Computed values

Si(100)-(2×1):H with one H on each dimer atom, etch step (*Si)SiI3 + I(g) → *Si• + SiI4(g) (I• breaking the last Si-Si back bond; once the site has reacted with 2 HI), 1.18 nm² cell by RPBE//r2SCAN+rVV10 (remark: not checked against measurements; other bonds change too; without the halogen atom's spin-orbit coupling) → E$_{ads}$ of the reactant prior to reaction (more negative = stronger binding) -0.13 eV, energy of reaction between the separated reactants and the separated products -2.20 eV
amorphous SiO2 with 1.4 free OH per nm², ligand transfer O* + NbF5 → O-NbF4* + F*, which hands F to a top Si atom (originally bonded to 4 O), 1.45 nm² cell by RPBE//r2SCAN+rVV10 (remark: not checked against measurements; one patch of a glass that a learned potential made; the site is in a strained three-membered ring; the surface is metastable, as it has a lower form) → E$_{ads}$ of the reactant prior to reaction (more negative = stronger binding) 0.41 eV, reaction energy with the separated reactants as the zero of energy -0.04 eV, reaction energy relative to the separated reactants, at the most favorable site found -1.14 eV